Simulation summary

Compound, System, Functional, Remark, ν_anh (Morse estimate) [1/cm]
Q³ α-cristobalite SiO2(101) surface (4.9 SiOH nm⁻²), "band of the O-H stretch of weakly hydrogen-bonded OH bonded to Si (one mode per cell) at the reacting site after the step O-H* + SiH2I2 → O-SiH2I* + HI, cell area 1.6 nm²", r2SCAN+rVV10, such values missed their lab check in r2SCAN+rVV10; the product may have lower forms; rough for a hydrogen-bonded group, 3490